First-principles data

[HSE06-D3(BJ)//r2SCAN+rVV10] non-crystalline SiO2 with 4.1 surface OH groups per square nanometer, reaction O-H* + Mo(NMe2)4 → O-Mo(NMe2)3* + HNMe2 (Mo(NMe2)4 = tetrakis(dimethylamido)molybdenum) at a full inhibitor layer of (dimethylamino)trimethylsilane (bound by SiMe3(NMe2) + H* → SiC3H9* + C2H7N; 2.8 per nm²), less one molecule per cell,, 1.45 nm² cell (remark: not checked against measurements; one patch of a glass that a learned potential made; the slab has a lower form): reaction energy (from the separated reactants to the separated products) = -0.24 eV
[PBEsol on r2SCAN+rVV10 geometries] unsupported (112) nanosheet comprising 8 cationic layers of t-Hf0.5Zr0.5O2 (P42/nmc), indexed on a 3.6 × 3.6 × 5.2 Å cell, Hf and Zr in alternate planes, with 1 × (O replaced by 2 Cl) on each face per 37 Å² cell (remark: not checked against measurements; the film left that phase as it relaxed, and what it became depends on the search): excess energy per surface area (mean of both faces, relative to the crystal and free HCl and H2O at 0 K) = 0.362 J/m², energy relative to the bulk monoclinic (P21/c) phase and free HCl and H2O at 0 K = 210.3 meV per cation, magnitude of the difference between its faces' vacuum levels = 0.00 eV
[B2GP-PLYP-D3(BJ)//ωB97X-D3(BJ)] gas-phase dissociative ionization e⁻ + Hnacnac → CH3NC(CH3)CHC(CH3)NH + CH3⁺ + 2 e⁻, parent molecule: N,N'-dimethyl-2,4-pentanediimine (enamine) (remark: this method's mean absolute error is over its lab check's limit; spin-contaminated): thermochemical threshold energy at 0 K = 12.97 eV
[scalar-relativistic MP2] technetium–ruthenium neutral-atom pair in isolation, lowest electronic state found, head-on collision, by centre-of-mass energy (remark: not checked against measurements): distance of closest approach (at 100 eV) = 1.110 Å, distance of closest approach (at 300 eV) = 0.905 Å, distance of closest approach (at 1000 eV) = 0.683 Å, distance of closest approach (at 3000 eV) = 0.4845 Å
[RPBE] copper (Cu), Mo on a lattice site (Mo_Cu) (remark: the same calculation in PBEsol missed its lab check): isotropic principal value of the elastic dipole (positive if it expands the crystal) = 3.9 eV
[r2SCAN-D4/SMD//B3LYP-D4] H2SO4-aided aqueous reaction of water with the SiO2 model cluster Si(OH)3-OSi(OH)3 that breaks the Si–O bond, 3 further explicit waters, etchant at 1 mol/L, its parts already together, associative path (remark: this method missed its lab check; the change with temperature is unreliable): log10 of the Eyring rate per bond in s⁻¹ (80 °C, 1 mol/L of preassociated etchant) = 1.1, log10 of the Eyring rate per bond in s⁻¹ (160 °C, 1 mol/L of preassociated etchant) = 1.4
[RPBE//rev-vdW-DF2] Ti5Si3 (space group P63/mcm), (10-10) surface, outer planes as cut: Ti2/Ti2/Ti2Si2/Ti2 at depths of 0.0/0.5/2.2/3.8 Å (remark: not checked against measurements): work function = 3.76 eV [lab value: Ti5Si3 (P63/mcm): work function 3.71 eV]
[optB88-vdW//rev-vdW-DF2] B2 surface species on a RuAl(100) slab with aluminum termination (remark: the same calculation in rev-vdW-DF2 missed its lab check): formation energy (against BH3(g) and H2(g)) = 0.23 eV
[PBEsol + Boltzmann transport] Al-terminated CsCl-type NiAl(100) under a thin melt-quenched Si3N4 layer, layer of 48 atoms per nm², mean of 2 samples, 131 Å² surface cell (remark: the same calculation in r2SCAN missed its lab check on pure metals; a learned potential made the layer): diffuseness 1 - p of electron scattering (share of drift momentum lost, 0 if specular) = 0.796, added resistivity times thickness per surface of a thick film = 9.13 μΩ cm nm
[HSE06 ΔSCF on r2SCAN+rVV10 geometries] β-Si3N4(0001) (6.0 NH2/nm², 6.0 NH/nm²), N atom (in C6H16HfN2; bonded to 2 C and Hf; one of 2 alike) of the adsorbed product of the step N-H* + N-Hf(NEtMe)3* → (N)2Hf(NEtMe)2* + HNEtMe (earlier: Hf(NEtMe)4 binds at N-H and loses NEtMe as HNEtMe), coverage 0.67 per nm² (remark: its lab check passed, but had no case like this; the product may have lower forms): core-level N 1s binding energy (from the vacuum level of the adsorbate-free surface, calibrated to one measured line) = 401.49 eV, core-level N 1s binding-energy shift (relative to the substrate's own line) = 1.05 eV
[CCSD(T)//ωB97X-D3(BJ)] gas-phase dissociative ionization e⁻ + Si(OH)(OtBu) → Si(OH) + OtBu⁺ (rearranged) + 2 e⁻ (remark: not checked against measurements): thermochemical threshold energy at 0 K = 10.85 eV
[r2SCAN ΔSCF on HSE06 geometries] 4H-SiC slab with SiO2-covered polar surfaces, O atom (bonded to 1 H at 0.96 Å and 1 Si at 1.60 Å with an angle of 120°; 3.9 Å from the defect's centre; 3.4 Å into the amorphous SiO2 from the interface at the Si face (0001) of 4H-SiC) at interstitial H (charge -1; 4.7 Å into the amorphous SiO2 from the interface at the C face (000-1) of 4H-SiC) in a stack (remark: atoms' shifts narrowly missed their lab check; one small model of the interface): core-level O 1s binding-energy shift (relative to the same atom without the defect) = -0.58 eV
[RPBE] a regular Si-Si bond near the interface of Si4O5N2 on Si(001), 1.0 Å into the Si from interface 1, total charge 0, reaction: among the atoms of Si-Si + HCl, a step that breaks Si-Si and Cl-H and forms Si-H, Si-Cl and Si-H (remark: one path at one site in one model; not checked against measurements): energy of the initial state relative to the neutral site alone and HCl in the gas = 0.32 eV, energy of the final state relative to the neutral site alone and HCl in the gas = 0.93 eV
[r2SCAN ΔSCF on r2SCAN+rVV10 geometries] hydroxylated α-Al2O3(0001) surface with 15.3 bridging OH groups per nm², O atom (in C2H6AlO3; bonded to O and Al; accepting an H bond from O) of the adsorbed product of the step O-AlMe2* + O3 → O-AlMe(OOOMe)* (earlier: AlMe3 monomer binds at O-H and loses Me as CH4), coverage 0.73 per nm² (remark: its lab check passed, but had no case like this; the product may have lower forms): core-level O 1s binding energy (from the vacuum level of the adsorbate-free surface, calibrated to one measured line) = 535.92 eV, core-level O 1s binding-energy shift (relative to the substrate's own line) = 1.68 eV, initial-state part of the O 1s shift (relative to the substrate's own line) = 1.47 eV, final-state (screening) part of the O 1s shift (relative to the substrate's own line) = 0.21 eV
[LDA] wurtzite AlN co-doped with Ca (8.33% of cation sites) and Si (8.33% of cation sites), stress-free, one quasi-random Al40Ca4Si4N48 cell, uniform polarization reversal through the layered hexagonal structure (remark: not checked against measurements): switching barrier = 204.1 meV per formula unit, energy of the reversed state relative to the start, with the dopants left in place = 1.9 meV per formula unit, spontaneous polarization (half the charge switched along c) = 133.8 μC/cm²
[r2SCAN] FeSi-type ruthenium monosilicide (space group #198), Ni in an interstitial position (Ni_i): Bader charge of the Ni atom (defect charge 0) = -1.34 e
[HSE06] gallium nitride (GaN), native Ga interstitial (Ga_i), in its lowest form at each charge (remark: not checked against measurements): transition level above valence band (+3/+2) = 1.93 eV, pressure coefficient of the transition level's height above the valence band (+3/+2) = 18 meV/GPa, pressure coefficient of the transition level's depth below the conduction band (+3/+2) = 20 meV/GPa
[transition-state theory on rev-vdW-DF2//r2SCAN+rVV10 (no better than guessing on published processes)] disordered RuO2 layer on Ru(0001), with 3.8 OH per nm² (a model of ruthenium's native oxide) versus amorphous HfO2 with 6.7 OH per nm², initial uptake of tetrakis(dimethylamido)hafnium after the inhibitor (dimethylamino)trimethylsilane (100 Pa; a full layer wherever it stays), precursor at 10 Pa (remark: this method missed its lab check on sticking probabilities; first steps on ideal surfaces, not a film's selectivity; one patch of a glass that a learned potential made; the limits are for a further step that takes 1 s or no time; this approach missed its lab check on selectivity; uptake on HfO2 is rough; uptake on oxidised Ru is rough): lower limit of log10 of the uptake rate on oxidised Ru over that on HfO2 (150 °C) = -11.0, lower limit of log10 of the uptake rate on oxidised Ru over that on HfO2 (250 °C) = -8.5, upper limit of log10 of the uptake rate on oxidised Ru over that on HfO2 (150 °C) = 2.0, upper limit of log10 of the uptake rate on oxidised Ru over that on HfO2 (250 °C) = 1.9
[LAK on r2SCAN geometries] amorphous indium gallium zinc oxide with an atomic ratio of In:Ga:Zn = 1:1:2, O atom (neighbours Zn at 1.92 Å (which has 4 O), In at 2.13 Å (5 O), Ga at 2.16 Å (4 O), In at 2.21 Å (6 O); 2.45 Å from the defect) at an O vacancy (charge 0; the missing O was bonded to 2 Ga and 1 Zn; nearest metals Ga at 1.6 Å, Ga at 1.6 Å, Zn at 2.4 Å, Zn at 3.2 Å and Zn at 3.6 Å) (remark: such values missed their lab check; a learned potential made the glass): quadrupole coupling C_Q of ¹⁷O = -2.55 MHz, field-gradient asymmetry η = 0.31
[PBE0-D3(BJ)//ωB97X-D3(BJ)] electron-induced dipolar dissociation (DD) of an isolated Co(NO) molecule into Co⁺ and [NO]⁻ (remark: not checked against measurements; a ground state's spin is unsure; lacks the spin-orbit correction): thermochemical threshold energy at 0 K = 8.78 eV
[ωB97M-V//PBE0-D3(BJ)] gas-phase reaction ZrF4(CO) → ZrF4 + CO (remark: not checked against measurements): bond dissociation enthalpy at 298 K = 25.8 kJ/mol, Gibbs energy of reaction at 298 K and 1 bar = -10 kJ/mol, Gibbs energy of reaction at 500 K and 1 bar = -36 kJ/mol, Gibbs energy of reaction at 700 K and 1 bar = -62 kJ/mol
[HSE06 on r2SCAN geometries] amorphous In-Ga-Zn oxide (In:Ga:Zn = 1:4:1), O atom (bonded to 1 In and 2 Ga at 1.86 to 2.11 Å) (the higher in coupling of 2 such), defect-free, quenched sample 1 (remark: such values missed their lab check; a learned potential made the glass): quadrupole coupling C_Q of ¹⁷O = 4.00 MHz
[HSE06 on r2SCAN geometries] amorphous phase of InGaZnO4 (3 K/ps quench), O atom (bonded to 2 In and 2 Zn at 1.85 to 2.41 Å), defect-free, quenched sample 5 (remark: such values missed their lab check; a learned potential made the glass): quadrupole coupling C_Q of ¹⁷O = 2.58 MHz
[a mean-field microkinetic model on RPBE//rev-vdW-DF2 (worse than guessing on published processes)] thermal ALD of rhodium on the (111) surface of rhodium by sequential exposure to [Rh(η5-C5H4Et)(η4-1,3-cyclohexadiene)] and CH3CH(CH3)OH, doses: 10 Pa for 2 s then 100 Pa for 10 s, with 5 s purges, chd: 1,3-cyclohexadiene (remark: this model missed its lab check; the model has no sink for the precursor's carbon, so any that stays limits growth; no growth of Rh; that may be false, as this functional puts deposition too far uphill): net Rh growth per cycle (100 °C) = 0.00 atoms/nm², net Rh growth per cycle (200 °C) = 0.00 atoms/nm², net Rh growth per cycle (300 °C) = 0.00 atoms/nm², net Rh growth per cycle (400 °C) = 0.00 atoms/nm²
[RPBE on r2SCAN+rVV10 geometries] one Al adatom on defective free-standing monolayer 1T-PtSe2 (one Pt vacancy) (remark: not checked against measurements; a trap on the path costs more to leave; from below, a trap on the path costs more to leave; leaving the opening costs more): barrier to pass through the sheet from where it lands (from above) = 0.23 eV, barrier to pass through the sheet from where it lands (from below) = 2.12 eV
[HSE06 on r2SCAN geometries] amorphous In-Zn oxide (In:Zn = 1:3), O atom (bonded to 1 In and 3 Zn; 2.87 Å from the defect) at an O vacancy holding one H (charge -1; as H on metal; the missing O was bonded to 3 In and 1 Zn; nearest metals In at 1.7 Å, Zn at 2.0 Å, Zn at 2.2 Å, Zn at 2.7 Å and Zn at 3.0 Å) (remark: such values missed their lab check; a learned potential made the glass; it may ionize in a larger cell; metals trap two of the electrons, and in HSE06 such forms are almost never as stable as charge +1): quadrupole coupling C_Q of ¹⁷O = 0.75 MHz
[r2SCAN+rVV10] (100) facet of LiF, reaction Li(hfac)* → Li vacancy + Li(hfac)(g) at a top Li atom (originally bonded to 5 F), 1.18 nm² cell (remark: not checked against measurements): desorption energy of the etch product = 2.43 eV
[ωB97X-D3(BJ)] gaseous Ta(SiH3)Cl4⁻, doublet, anion of: tetrachloro(silyl)tantalum: zero-point energy = 0.783 eV
[ωB97M-V/SMD//B3LYP-D4] OH⁻-mediated Si–N bond breaking in the Si(NH2)2(OH)-N(SiH3)2 cluster model of silicon nitride in water, 3 further explicit waters, etchant at 1 mol/L, associative path (remark: this method missed its lab check; the change with temperature is unreliable; ωB97M-V's Si-N barriers are far below those from measured etch rates): Gibbs energy barrier at 80 °C (largest rise from the reactants or any minimum reached first) = 62.4 kJ/mol, log10 of the Eyring rate per bond in s⁻¹ (80 °C, 1 mol/L of etchant) = 3.6
[scalar-relativistic LDA] lithium–zinc neutral-atom pair in isolation, lowest electronic state found, relative to the separate atoms (remark: not checked against measurements): interaction energy (1.3 Å apart) = 6.460 eV, interaction energy (1.4 Å apart) = 4.676 eV, interaction energy (1.5 Å apart) = 3.379 eV, interaction energy (1.6 Å apart) = 2.431 eV, interaction energy (1.8 Å apart) = 1.255 eV, interaction energy (2 Å apart) = 0.444 eV
[PBEsol] polar orthorhombic (Pca21) ZrO2 with Te on 12.5% of the cation sites, stress-free, one quasi-random Zr28Te4O64 cell, uniform polarization reversal with oxygen crossing the cation planes, through Pbcm (remark: not checked against measurements): switching barrier = 151.8 meV per formula unit, energy of the reversed state relative to the start, with the dopants left in place = -0.7 meV per formula unit, spontaneous polarization (half the charge switched along c) = 73.4 μC/cm²
[r2SCAN+rVV10] Si(100)-(2×1), with one H on each dimer atom, etch step (*Si)2(*SiH)SiF + HF(g) + H2O(g) → (*Si)2SiF2 + *SiH2 + H2O(g) (HF breaking the Si-Si dimer bond, with H2O as the proton's relay; biaxially strained by +2%), 1.23 nm² cell (remark: its k-points omit Γ, so the gap may be too wide): highest occupied level of the slab (before the step, relative to vacuum) = -5.61 eV, lowest unoccupied level of the slab (before the step, relative to vacuum) = -4.00 eV, highest occupied level of the slab (after the step, with any gaseous product gone, relative to vacuum) = -5.61 eV, lowest unoccupied level of the slab (after the step, with any gaseous product gone, relative to vacuum) = -3.94 eV